Si diffusion along the Σ17 (530)[001] symmetric tilt grain boundary in bcc W
functional: r2SCAN meta-GGA
remark: this method missed its lab check; may depend on the cell's width
migration barrier of the pair of substitutional Si and a vacancy on W sites (along [001]): 1.97 eV